First-principles data

## bare monoclinic HfO2(-111), F atom (bonded to Si; F-Si 1.63 Å) of intact adsorbed SiF4, coverage 0.76 per nm²
HSE06 ΔSCF on r2SCAN+rVV10 geometries results
remark: its lab check passed, but had no case like this; at best metastable, as a reacted form is lower
F 1s binding energy (referenced to the vacuum level of the adsorbate-free surface, calibrated to one measured line): 690.65 eV